Computed values

1. Y3Sc2InN6 [C2/m]: MACE-MPA-0 (machine-learned potential) polycrystalline shear modulus in the Voigt-Reuss-Hill approximation 116.2 GPa, Hill Young's modulus E_H 283.5 GPa, ν_H 0.220, speed of sound (longitudinal, polycrystalline) 7.515 km/s, polycrystalline shear wave velocity 4.503 km/s, Debye temperature Θ_D from the average sound velocity 624.2 K
2. Ra4AsP3H4 [R3m]: PBEsol ΔH_f -0.66 eV atom⁻¹
3. HfTaNbC3 [P4mm]: AM05 average DOS within approximately ±0.4 eV of the Fermi level 0.301 states/eV per atom
4. Cu2AlBSe4 [I-4], +3% uniaxial strain along [001]: HSEsol calculated minimum vertical band gap 2.669 eV, strain energy 3.882 meV/atom, uniaxial stress (tension positive) 2.284 GPa
5. Rb4K2OTe2 [I4/mmm]: r²SCAN m_e* 0.32 m0
6. Ga2In5As2Sb5 [R3m]: r²SCAN ΔH_f -0.26 eV atom⁻¹
7. NiCu2Sn [Amm2], lattice fixed to that of AgCu2Sn: HSE06 calculated energy band gap 0.00 eV
8. Rb2TeCl4I2 [I4/m]: HSE06 calculated minimum vertical band gap 2.850 eV